First-principles data

Compound & Symmetry & Functional & Result \\
\hline
Zr6SiGeO16 & C2 & DFT (PBE) & ρ 5.632 g cm⁻³; mean nearest-neighbor separation 1.926 Å; lattice parameter along the a axis 11.70 Å; cell parameter along the b axis 5.024 Å; unit-cell edge length c 10.04 Å; angle between the a and c axes of the conventional cell 115.4 deg \\
copper gallium bromide (CuGaBr$_4$) & P2/m, monoclinic & MACE-MPA-0+D3(BJ) (machine-learned potential) & wavenumber of the lowest-lying optical phonon at the Brillouin zone centre (negative if imaginary) 43.49 cm⁻¹ \\